When GaP (F-43m) is measured, the formation enthalpy is -103.8 kJ/mol (from red phosphorus).
Q: What does PET-MAD-S 1.6 (machine-learned potential) give for gallium phosphide (space group P6₃/mmc)?
A: The formation enthalpy is 0.0 eV atom⁻¹.

Q: What does vdW-DF-cx give for Ti₄NbN₅ (space group I4/m) (remark: doubtful: it includes the strain energy of another functional's geometry)?
A: The formation enthalpy is -2.1 eV atom⁻¹.

Task: estimate the PBE result for BaSrGa₂As₂ (space group Pm) (remark: doubtful: it includes the strain energy of another functional's geometry).
Answer: formation enthalpy -0.7 eV atom⁻¹

Task: estimate the SevenNet-0 (machine-learned potential) result for LaCdGa (space group P6̄m2).
Answer: formation enthalpy -0.5 eV atom⁻¹

Task: estimate the PBE result for Na₂GeSnO₄ (space group P6̄m2).
Answer: formation enthalpy -1.3 eV atom⁻¹

Q: What does LDA give for Zr₃V₂S₂Se₈ (space group P3m1) (remark: doubtful: it includes the strain energy of another functional's geometry)?
A: The formation enthalpy is -1.1 eV atom⁻¹.

Q: What does PET-MAD-S 1.6 (machine-learned potential) give for Ti₃Sn (space group Pm3̄m)?
A: The formation enthalpy is -0.3 eV atom⁻¹.

Q: What does rVV10 give for ScBAl2N4 (space group P-42m) (remark: doubtful: it includes the strain energy of another functional's geometry)?
A: The formation enthalpy is -1.1 eV atom⁻¹.

Task: estimate the PET-MAD-S 1.6 (machine-learned potential) result for Os4Cd3Si3 (space group C2/m).
Answer: formation enthalpy 0.1 eV atom⁻¹

Experimentally, CdSb (Pbca) has a formation enthalpy of -15.1 kJ/mol (298 K).
Task: estimate the PBEsol result for cadmium antimonide (space group Pbca) (remark: doubtful: it includes the strain energy of another functional's geometry).
Answer: formation enthalpy 0.0 eV atom⁻¹

Q: What does PET-OMAD-S (machine-learned potential) give for WMoS₂Se₂ (space group P3m1) (remark: doubtful: it includes the strain energy of another functional's geometry)?
A: The formation enthalpy is -0.8 eV atom⁻¹.

Q: What does PBE+D3(BJ) give for ZrReSe4 (space group P-6m2)?
A: The formation enthalpy is -0.6 eV atom⁻¹.

Task: estimate the PET-OMat-S (machine-learned potential) result for SnMoSe₄ (space group P2/m) (remark: doubtful: it includes the strain energy of another functional's geometry).
Answer: formation enthalpy -0.3 eV atom⁻¹

Experimentally, NaO (P-62m) has a formation enthalpy of -510.9 kJ/mol for Na2O2 (298 K).
Task: estimate the PBEsol+D3(BJ) result for sodium peroxide (space group P6̄2m) (remark: doubtful: it includes the strain energy of another functional's geometry).
Answer: formation enthalpy -1.2 eV atom⁻¹

Task: estimate the AM05 result for ScCuZn (space group Cmcm) (remark: doubtful: it includes the strain energy of another functional's geometry).
Answer: formation enthalpy -0.3 eV atom⁻¹

Task: estimate the r2SCAN result for YPtIn (space group P6̄2m).
Answer: formation enthalpy -1.1 eV atom⁻¹